DFT results

formula, symmetry, case, method, remark, result
SrCu2In5, C2/m, -, OFR2, -, density of electronic states g(E) within roughly 0.2 eV on either side of the Fermi level 0.311 states/eV per atom
Heusler FeCo2Ge, -, -, r²SCAN, -, density of electronic states g(E) within roughly 0.4 eV on either side of the Fermi level 0.270 states/eV per atom; highest spin moment of any atom 3.103 μ_B
(11-20) LaYBiTe surface, R3m, 6.7 Å film, r2SCAN+SOC, -, theoretical band-gap energy 0.00 eV
(100) Ba2AgSbO6 surface, I4/m, 8.4 Å film, r²SCAN, -, E_surf 1.09 J m-2
Zr6FeBi2, P31m, -, LDA, -, density of electronic states g(E) within roughly 0.4 eV on either side of the Fermi level 1.013 states/eV per atom
Ga2SSeTe, Cc, "Br at the Se position (Br_Se), 1 in 6", r²SCAN, -, cell parameter a 12.06 Å; cell length b 6.910 Å; lattice parameter c 7.774 Å; average distance from the dopant site to its 3 nearest neighbors 2.660 Å; change in average atomic volume 1.639 %
Mg3Zn8Al, R3m, "Ge at the Al position (Ge_Al), 1 in 4", PBEsol, -, energy of substitution 0.13 eV
WSeTe, Pmmn, "sheet, 1 layer", HISS, -, CBM depth below vacuum 3.56 eV
CaTi2In2Ga2, Imm2, -, SCAN+rVV10, -, theoretical band-gap energy 0.00 eV
Fe5Co4, I4/mmm, -, r²SCAN, -, density of electronic states g(E) within roughly 0.2 eV on either side of the Fermi level 0.441 states/eV per atom; spin polarization around the Fermi energy -42.66 %; highest spin moment of any atom 3.019 μ_B
Cu2SeTe, I-42d, -, rSCAN, -, density of electronic states g(E) within roughly 0.4 eV on either side of the Fermi level 0.703 states/eV per atom
PdAgTl2Cl6, Fm-3m, "Sn at the Tl position (Sn_Tl), 1 in 8", PBEsol, doubtful, energy of substitution 0.59 eV